First-principles data

* gas-phase DI channel e⁻ + SiHFCl₂ → 2e⁻ + SiHFCl⁺ + Cl: ωB97M-V//ωB97X-D3(BJ) (remark: not checked against measurements) thermodynamic threshold energy at 0 K 12.85 eV